Calculated properties

| Crystal | System | Functional | Remark | Atoms-in-molecules (AIM) charge on the Ta undergoing attack [e] | Partial charge (Bader) on the leaving O [e] | Bader charge of the chlorine from the molecule [e] | net Bader charge on the transferring H [e] |
|---|---|---|---|---|---|---|---|
| Ta$_{2}$O$_{5}$ glass | reaction Ta-O + HCl → Ta-Cl + H-O of one molecule with one Ta-O bond, at one 1.92 Å bond picked for a low product, with the attacked Ta bonded to 5 O, and the leaving O to 2 Ta at an angle of 132° to the bond, in the product | r²SCAN+rVV10 | a learned potential made the glass; other bonds change too; the molecule splits at another bond first; the attacked bond doesn't fully break | 2.93 | -1.31 | -0.62 | 0.66 |